Calculated properties

| Crystal | System | Method | Remark | Result |
|---|---|---|---|---|
| aqueous equilibrium [HfCl2(H2O)5]²⁺ + Cl⁻ ⇌ [HfCl3(H2O)5]⁺ | - | PBE0-D3(BJ)/SMD//B3LYP-D4 with 12 explicit outer waters | the same calculation in ωB97M-V/SMD missed its lab check; the method's mean absolute error on like measurements is 2.2 log units | lg K for complex formation at 25 °C -7.9 |
| displacement of H2O from [TiF4(H2O)2]⁻ by F⁻ to form [TiF5(H2O)]²⁻ in water | - | PBE0-D3(BJ)/SMD//B3LYP-D4 with 12 explicit outer waters | the same calculation in ωB97M-V/SMD missed its lab check; the method's mean absolute error on like measurements is 2.2 log units | lg K for complex formation at 25 °C -1.9 |
| the aqueous equilibrium [In(H2O)6]³⁺ + C3H6NO2⁻ ⇌ [In(C3H7NO2)(OH)(H2O)4]²⁺ + H2O | ligand, in any protonation state: β-alaninate | ωB97M-V/SMD//B3LYP-D4 with 12 explicit outer waters | this method missed its lab check; the method's mean absolute error on like measurements is 1.8 log units | lg K for complex formation at 25 °C 9.6; standard reaction Gibbs energy at 25 °C -55.0 kJ mol⁻¹ |
| aqueous complexation of [Cu(H2O)4]⁺ by C4H5NO4²⁻ yielding [Cu(C4H5NO4)(H2O)]⁻ + 3 H2O | ligand, in any protonation state: iminodiacetate | PBE0-D3(BJ)/SMD//B3LYP-D4 with no outer waters | the same calculation in ωB97M-V/SMD missed its lab check; the method's mean absolute error on like measurements is 8.8 log units | lg K for complex formation at 25 °C 12.5 |